Pd7PtCu4 in P-1
functional: r²SCAN
average Bader volume per Pd atom: 15.0 Å³
average Bader volume per Pt atom: 16.7 Å³
average Bader volume per Cu atom: 11.3 Å³

Rb3MoO3F3 in R3
functional: r²SCAN shifted to the HSE06 gap
refractive index perpendicular to the c axis at 589 nm: 1.73
RI at 589 nm (along c): 1.58
experiment: Rb3MoO3F3 (phase not stated): refractive index = 1.583 (at 589 nm)